Within r²SCAN+rVV10//rev-vdW-DF2, the reaction Ru(Me-amd)2(CO)2* → Ru(Me-amd)2(CO)* + CO* on Ru(10-15) precovered with 5.9 O per nm² (1.69 nm² cell, Me-amd: N,N'-dimethylacetamidinate) (remark: the same calculation in rev-vdW-DF2 missed its lab check on clean surfaces' barriers; the layer rearranges into a higher form than its reference, and a lower one may exist; the search may have missed a lower arrangement of the layer; only an estimate, as no saddle converged; it binds differently on the clean surface) is found to have a change in transition-state energy from the clean surface, with both energies relative to the gas of 2.08 eV.